Q: What does r2SCAN give for Fe_Si in wurtzite-derived ZnSiN2 (1 out of 8)?
A: The total spin magnetic moment of the cell is 4 Bohr magnetons and the largest atomic spin magnetic moment is 3.131 Bohr magnetons.

Task: estimate the PBEsol result for neutral V_F (site 3 of 3) in monoclinic MgMoF5 (space group No. 15) (cell size N_atoms = 28) (remark: not the ground state).
Answer: total spin magnetic moment of the cell 13 Bohr magnetons and largest atomic spin magnetic moment 2.198 Bohr magnetons

Task: estimate the mTASK result for neutral H_i in trigonal MnNiCl6 (space group No. 162) (cell size N_atoms = 24).
Answer: total spin magnetic moment of the cell 16 Bohr magnetons and largest atomic spin magnetic moment 4.010 Bohr magnetons

Q: What does GAM give for Co_Ni (site 1 of 2) in rhombohedral MgNi2IrO6 (space group No. 146) (1 out of 8)?
A: The total spin magnetic moment of the cell is 10.94 Bohr magnetons and the largest atomic spin magnetic moment is 1.176 Bohr magnetons.